First-principles data

Compound  Functional  Remark  Allen-Feldman thermal conductivity at 300 K [W/(m K)]  Thermal diffusivity at 300 K [mm²/s]
amorphous Ta66Nb18Zr11La5 oxide  r2SCAN+rVV10  a learned potential made the glass; this method failed its lab check; its conductivities tend to be low  0.717  0.321
amorphous SnZnInO<sub>x</sub> (Sn:Zn:In = 40:36:24)  r2SCAN+rVV10  a learned potential made the glass; this method failed its lab check; its conductivities tend to be low  0.802  0.311
amorphous Se<sub>0.4</sub>Te<sub>0.35</sub>Ge<sub>0.15</sub>P<sub>0.1</sub>  r2SCAN+rVV10  a learned potential made the glass; this method failed its lab check; its conductivities tend to be low  0.123  0.101
amorphous silicon aluminum magnesium zirconium oxynitride (Si<sub>0.61</sub>Al<sub>0.15</sub>Mg<sub>0.13</sub>Zr<sub>0.11</sub>O<sub>0.806</sub>N<sub>0.659</sub>)  r2SCAN+rVV10  a learned potential made the glass; this method failed its lab check; its conductivities tend to be low  1.08  0.501
amorphous Si<sub>0.68</sub>B<sub>0.17</sub>La<sub>0.15</sub>O<sub>1.84</sub>  r2SCAN+rVV10  a learned potential made the glass; this method failed its lab check; its conductivities tend to be low  0.683  0.395
amorphous Ga36Sn24In20Zn20 oxide  r2SCAN+rVV10  a learned potential made the glass; this method failed its lab check; its conductivities tend to be low  0.795  0.315
amorphous Ta64Ba36 oxide  r2SCAN+rVV10  a learned potential made the glass; this method failed its lab check; its conductivities tend to be low  0.507  0.254
amorphous Hf53Si47 oxide  r2SCAN+rVV10  a learned potential made the glass; this method failed its lab check; its conductivities tend to be low  0.638  0.298
amorphous B57C25N18 at 1.877 g/cm³  r2SCAN+rVV10  a learned potential made the glass; this method failed its lab check; its conductivities tend to be low  1.32  0.720
amorphous Si<sub>0.74</sub>Ba<sub>0.26</sub>O<sub>1.74</sub>  r2SCAN+rVV10  a learned potential made the glass; this method failed its lab check; its conductivities tend to be low  0.630  0.365
amorphous Se<sub>0.44</sub>Ge<sub>0.26</sub>As<sub>0.17</sub>Sb<sub>0.13</sub>  r2SCAN+rVV10  a learned potential made the glass; this method failed its lab check; its conductivities tend to be low  0.163  0.118
amorphous Al41Si35Ba24 oxide  r2SCAN+rVV10  a learned potential made the glass; this method failed its lab check; its conductivities tend to be low  0.682  0.365
amorphous O-Hf-Si-N (18.2 at.% Hf, 18.2 at.% Si and 18.2 at.% N, balance O)  r2SCAN+rVV10  a learned potential made the glass; this method failed its lab check; its conductivities tend to be low  0.652  0.303
amorphous Te<sub>0.69</sub>Se<sub>0.18</sub>Ga<sub>0.13</sub>  r2SCAN+rVV10  a learned potential made the glass; this method failed its lab check; its conductivities tend to be low  0.139  0.117
amorphous Ge<sub>0.44</sub>Se<sub>0.38</sub>Te<sub>0.18</sub>  r2SCAN+rVV10  a learned potential made the glass; this method failed its lab check; its conductivities tend to be low  0.169  0.123
amorphous C55H33Si12 at 2.372 g/cm³  r2SCAN+rVV10  a learned potential made the glass; the glass is under strong stress; this method failed its lab check; its conductivities tend to be low  1.09  0.536
amorphous Al<sub>0.51</sub>Si<sub>0.2</sub>Y<sub>0.15</sub>La<sub>0.14</sub>O<sub>1.6</sub>  r2SCAN+rVV10  a learned potential made the glass; this method failed its lab check; its conductivities tend to be low  0.905  0.410
amorphous InSnZnO<sub>x</sub> (In:Sn:Zn = 41:32:27)  r2SCAN+rVV10  a learned potential made the glass; this method failed its lab check; its conductivities tend to be low  0.789  0.312
amorphous Si-N (17 at.% N, balance Si, 2.543 g/cc)  r2SCAN+rVV10  a learned potential made the glass; this method failed its lab check; its conductivities tend to be low  0.787  0.431
amorphous SnInZnO<sub>x</sub> (Sn:In:Zn = 53:35:12)  r2SCAN+rVV10  a learned potential made the glass; this method failed its lab check; its conductivities tend to be low  0.815  0.324
amorphous As36Ge28S36  r2SCAN+rVV10  a learned potential made the glass; this method failed its lab check; its conductivities tend to be low  0.202  0.134
amorphous PbO-SiO<sub>2</sub> (molar ratio 49.3:50.7)  r2SCAN+rVV10  a learned potential made the glass; this method failed its lab check; its conductivities tend to be low  0.423  0.232
amorphous In55Zn24Sn21 oxide  r2SCAN+rVV10  a learned potential made the glass; this method failed its lab check; its conductivities tend to be low  0.782  0.307
amorphous La<sub>0.72</sub>Sr<sub>0.28</sub>O<sub>1.36</sub>  r2SCAN+rVV10  a learned potential made the glass; this method failed its lab check; its conductivities tend to be low  0.698  0.350
amorphous As<sub>0.39</sub>S<sub>0.35</sub>Ge<sub>0.26</sub>  r2SCAN+rVV10  a learned potential made the glass; this method failed its lab check; its conductivities tend to be low  0.199  0.133
amorphous Zr<sub>0.76</sub>La<sub>0.24</sub>O<sub>1.88</sub>  r2SCAN+rVV10  a learned potential made the glass; this method failed its lab check; its conductivities tend to be low  0.913  0.379
amorphous Al57Si25Mg18 oxide  r2SCAN+rVV10  a learned potential made the glass; this method failed its lab check; its conductivities tend to be low  1.29  0.558
amorphous Ge20Sb20Si14Te46  r2SCAN+rVV10  a learned potential made the glass; this method failed its lab check; its conductivities tend to be low  0.135  0.111
amorphous Ta<sub>0.37</sub>La<sub>0.36</sub>Hf<sub>0.27</sub>O<sub>2</sub>  r2SCAN+rVV10  a learned potential made the glass; this method failed its lab check; its conductivities tend to be low  0.711  0.312
amorphous ZnGaInO<sub>x</sub> (Zn:Ga:In = 67:25:8)  r2SCAN+rVV10  a learned potential made the glass; this method failed its lab check; its conductivities tend to be low  0.767  0.289
amorphous yttrium hafnium lanthanum oxynitride (Y<sub>0.39</sub>Hf<sub>0.38</sub>La<sub>0.23</sub>O<sub>0.759</sub>N<sub>0.621</sub>)  r2SCAN+rVV10  a learned potential made the glass; this method failed its lab check; its conductivities tend to be low  0.739  0.349
amorphous Se<sub>0.6</sub>Ge<sub>0.23</sub>As<sub>0.17</sub>  r2SCAN+rVV10  a learned potential made the glass; this method failed its lab check; its conductivities tend to be low  0.149  0.115